DFT results

ordered AlP0.5As0.5 [R3m, no. 160], (11-20)-oriented surface, 4.0 Å thin film / HSE03 / electron affinity: 3.57 eV
HfZrCN [P3m1], neutral N vacancy, 36-atom cell, from the pure elements / LDA / defect formation energy: 3.08 eV
AlN, neutral N-site vacancy, 36-atom cell, Al-rich growth conditions / PBE (remark: doubtful: it includes the strain energy of another functional's geometry) / defect formation energy: 3.10 eV
FeB-type SiTi, neutral Ti-site vacancy, 32-atom cell, Si-rich growth conditions / r²SCAN / defect formation energy: 1.86 eV